formula & symmetry & system & functional & calculated band gap [eV] & lab value \\
\hline
TiZn2Ge & P4/mmm & - & PBE & 0.00 & - \\
Rb2AgInCl6 double perovskite & - & on the lattice of Cs2AgInCl6 & revPBE+D3 & 1.09 & - \\
antifluorite potassium telluride & - & - & HSE06 & 2.88 & - \\
trigonal In$_5$AlP$_4$As$_2$ & P3m1 & - & HSE06@PBE & 1.12 & - \\
Ag3AsS3 & C2/c & -2% uniaxial strain along [001] & HSE06@PBE & 2.63 & unstrained Ag3AsS3 (R3c): band gap = 2.0 eV (approximate) \\
rhombohedral MgZnSe$_2$ & R3m & pressurized to 4.5 GPa & PBEsol & 1.82 & - \\
zinc-blende boron phosphide & F$\bar{4}$3m & - & GW (G0W0 from PBE) & 1.98 & band gap = 2.0 eV (zinc blende) \\
orthorhombic Nb$_2$Ru$_4$CuAl$_3$ & Amm2 & under biaxial strain of -1.6% in the (010) plane & r2SCAN & 0.00 & - \\
orthorhombic TiNbO$_4$ & Cmmm & shear strain of +1.5% between the [001] and [010] directions & PBEsol & 0.00 & - \\
monoclinic MoVSn$_2$Se$_8$ & Pm & under biaxial strain of -0.8% in the (001) plane & rev-vdW-DF2 & 0.00 & - \\
Ga$_2$SeTe$_2$ & - & two-dimensional structure, at the lattice parameters of Sb$_2$SeTe$_2$ & r2SCAN & 0.00 & - \\
trigonal lanthanum yttrium oxide (LaYO$_3$) & P3m1 & - & PBEsol & 4.00 & - \\
monoclinic Zn$_3$CdS$_2$SeTe & Cm & +1.5% (001) biaxial strain, out-of-plane dimension fixed & HSE06@PBE & 1.21 & - \\
alpha-quartz-type aluminum phosphate & - & under biaxial strain of -1.6% in the (11$\bar{2}$0) plane & PBE0@PBE & 8.59 & unstrained AlPO4 (phase not stated): optical gap = 8.1 eV \\
orthorhombic strontium titanate (SrTiO$_3$) & Amm2 & at the lattice parameters of BaTiO$_3$ & GW (G0W0 from PBE) & 3.91 & unstrained SrTiO3 (cubic perovskite): band gap = 3.3 eV (stated as direct at zone centre) \\
InGaAl2N4 & P3m1, #156 & -1% uniaxial strain along [1-100] & HSE06@PBE & 2.36 & - \\